PBEsol+DMFT gives L12 Fe3Ga in Pm-3m a largest lasting moment of a d shell in the paramagnet of 1.769 μB and a largest instantaneous moment of a d shell of 2.320 μB. PBEsol+DMFT predicts that tetragonal Pd6 Sb1 Te2 in I4mm, #107 (-0.5% equibiaxial strain in (001)) has a largest lasting moment of a d shell in the paramagnet of 0.025 μB, a largest instantaneous moment of a d shell of 0.719 μB and a mass enhancement of the quasiparticles of 1.039. PBEsol+DMFT predicts that tetragonal Cu1 Ge2 Mn1 Sr1 in I-4m2, #119 (+2% uniaxial strain parallel to [001]) has a largest lasting moment of a d shell in the paramagnet of 3.138 μB and a largest instantaneous moment of a d shell of 3.370 μB. PBEsol+DMFT predicts that FeIrPt6 in I4/mmm (-1% biaxial strain in the (001) plane) has a largest lasting moment of a d shell in the paramagnet of 2.831 μB and a largest instantaneous moment of a d shell of 3.006 μB. PBEsol+DMFT predicts that orthorhombic Mo1 Nb2 Te16 V4 W1 in Amm2, #38 has a largest lasting moment of a d shell in the paramagnet of 0.955 μB, a largest instantaneous moment of a d shell of 2.101 μB and a mass enhancement of the quasiparticles of 1.779. PBEsol+DMFT gives orthorhombic Mg3 O4 V1 in Cmmm, #65 a largest lasting moment of a d shell in the paramagnet of 2.908 μB and a largest instantaneous moment of a d shell of 2.984 μB. PBEsol+DMFT gives rhombohedral Co1 Mg2 Zn3 in R-3m, #166 a largest lasting moment of a d shell in the paramagnet of 0.227 μB, a largest instantaneous moment of a d shell of 1.333 μB and a mass enhancement of the quasiparticles of 1.360. PBEsol+DMFT gives tetragonal Cd2 Cu1 V1 in P4/mmm, #123 a largest lasting moment of a d shell in the paramagnet of 3.608 μB and a largest instantaneous moment of a d shell of 3.788 μB. PBEsol+DMFT predicts that monoclinic Mn1 Se4 Si1 in C2/m, #12 has a largest lasting moment of a d shell in the paramagnet of 3.131 μB and a largest instantaneous moment of a d shell of 3.368 μB. PBEsol+DMFT predicts that Co3Rh5 in P4/mmm (on the lattice of Co3Pt5) has a largest lasting moment of a d shell in the paramagnet of 1.146 μB, a largest instantaneous moment of a d shell of 1.806 μB and a mass enhancement of the quasiparticles of 2.205. PBEsol+DMFT gives tetragonal Al5 Co2 Ir2 Rh1 in P4/mmm, #123 (same cell size and shape as RhCo2Ni2Al5) a largest lasting moment of a d shell in the paramagnet of 0.213 μB, a largest instantaneous moment of a d shell of 1.319 μB and a mass enhancement of the quasiparticles of 1.374. PBEsol+DMFT predicts that pyrite-type PdS2 in Pa-3, #205 (at 4 gigapascals) has a largest lasting moment of a d shell in the paramagnet of 0.111 μB, a largest instantaneous moment of a d shell of 0.912 μB and a mass enhancement of the quasiparticles of 1.136.